Simulation summary

Crystal  Symmetry  Method  Theoretical largest energy gap near the Fermi level [eV]  Theoretical E_LUMO − E_HOMO [eV]
Ge1 Sb2 Te4  R3m  SOGGA  0.291  0.291